DFT results

Formula; System; Functional; Minimum vertical separation between the two lowest conduction bands near the CBM (HSE06) [eV]; Smallest HSE06 direct gap between the first and second conduction bands near the band edge (up to 5 eV) [eV]; mh* in the lightest direction (HSE06) [m_e]; Largest principal hole effective mass (HSE06) [m_e]; Hole density-of-states effective mass (HSE06) [m_e]; Assured valence-band density of states effective mass at the HSE06 level [m_e]
coccinite (mercury diiodide); carriers: both; HSE06 hybrid DFT; 1.18; 1.18; 0.53; 1.03; 0.54; 0.54
α-plumbous fluoride; carriers: both; HSE06 hybrid DFT; 0.11; 0.11; 1.37; 1.95; 2.57; 2.57